An O atom (neighbours Ga at 1.85 Å (which has 3 O), Zn at 2.02 Å (4 O), In at 2.20 Å (5 O), Zn at 2.29 Å (4 O); 2.61 Å from the defect) at an O vacancy (charge +1; the missing O was bonded to 1 In, 1 Ga and 1 Zn; nearest metals Ga at 1.9 Å, Zn at 2.3 Å, In at 2.5 Å, Zn at 3.2 Å and In at 3.4 Å) in amorphous InGaZnO4 was studied in DFT-r2SCAN (remark: a learned potential made the glass; it may ionize in a larger cell; this form is never the stable one in HSE06), where its s-projected atomic spin population (PAW sphere) equals 0.008 electrons and its p-orbital spin population in the atom's PAW sphere equals 0.046 electrons.